BaFe2F8 (space group C2) was studied in PBEsol+DMFT, where its largest lasting moment of a d shell in the paramagnet equals 4.802 μB and its largest instantaneous moment of a d shell equals 4.820 μB. A substitutional Ni impurity at the Pt site in Y2PtSi3 (space group P6/mmm) (1/4 substitution) was studied in PBEsol+DMFT, where its largest lasting moment of a d shell in the paramagnet equals 0.034 μB and its largest instantaneous moment of a d shell equals 0.970 μB. Within PBEsol+DMFT, Cr4GeC2As (11-20) (space group P-6m2) (slab thickness = 7.3 Å) is found to have a largest lasting moment of a d shell in the paramagnet of 1.374 μB, a largest instantaneous moment of a d shell of 2.375 μB and a mass enhancement of the quasiparticles of 1.861. Within PBEsol+DMFT, Fe2IrZn (space group Cmmm) is found to have a largest lasting moment of a d shell in the paramagnet of 1.907 μB and a largest instantaneous moment of a d shell of 2.388 μB. Within PBEsol+DMFT, Au substituting for Ge in β-MoGe2 (space group I4/mmm) (1 in 18) is found to have a largest lasting moment of a d shell in the paramagnet of 0.129 μB and a largest instantaneous moment of a d shell of 1.742 μB. Within PBEsol+DMFT, CoCuCr2O8 (space group C2/m) is found to have a largest lasting moment of a d shell in the paramagnet of 0.899 μB and a largest instantaneous moment of a d shell of 1.693 μB. Ni5GaAs (space group P4/mmm) was studied in PBEsol+DMFT, where its largest lasting moment of a d shell in the paramagnet equals 0.050 μB, its largest instantaneous moment of a d shell equals 0.999 μB and its mass enhancement of the quasiparticles equals 1.366. Within PBEsol+DMFT, the neutral vanadium vacancy (6-fold site) in WVS3Te (space group P3m1) (supercell of 36 atoms) is found to have a largest lasting moment of a d shell in the paramagnet of 0.737 μB and a largest instantaneous moment of a d shell of 1.955 μB.